First-principles data

formula	case	theory	remark	initial-state Ga 1s core-level shift (CLS) from the mean Ga binding energy in the defect-free film [eV]	ΔEB(Ga 1s, initial state) with respect to the same site in the defect-free cell [eV]
a-InGaZnO4 obtained at a quenching rate of 3 K ps⁻¹	Ga atom (bonded to 4 O; 2.68 Å from the defect) at an O vacancy holding two H (charge +2; as one H on metal and a hydroxyl; the missing O was bonded to 3 In and 1 Zn; nearest metals In at 2.1 Å, In at 2.1 Å, In at 2.6 Å, Zn at 2.7 Å and Ga at 3.2 Å)	r²SCAN	not checked against measurements; a learned potential made the glass; without the cell's charged background, about 0.2 eV higher per unit of positive charge; with the core hole its sign may differ	-0.14	0.22